## β-Si3N4(0001) with 6.0 NH2 and 6.0 NH per nm², surface N atom (bonded to 3 H and Si; donating an H bond to N, donating 2 H bonds to O; level with the adsorbate-free surface's top heavy atom) beside reacted acetylacetone (enol) (split into C5H7O2 (with no bond to the surface) and H (on N)), coverage 0.67 per nm²
PBEsol ΔSCF on r2SCAN+rVV10 geometries results
remark: its lab check passed, but had no case like this; other products may be lower
N 1s XPS peak position on a binding-energy scale zeroed at the adsorbate-free surface's vacuum level and calibrated with one measured line: 403.59 eV
N 1s core-level shift with respect to the substrate line: 3.04 eV

## OH-terminated α-cristobalite SiO₂(101) bearing 4.9 single Si–OH groups per square nanometer, N atom (in Cl2H2HfN; bonded to 2 H and Hf; accepting an H bond from O) of the adsorbed product of the step O-HfCl3* + NH3 → O-HfCl2(NH2)* + HCl (earlier: HfCl4 binds at O-H and loses Cl as HCl), coverage 0.61 per nm²
HSE06 ΔSCF on r2SCAN+rVV10 geometries results
remark: its lab check passed, but had no case like this; the product may have lower forms
N 1s XPS peak position on a binding-energy scale zeroed at the adsorbate-free surface's vacuum level and calibrated with one measured line: 403.94 eV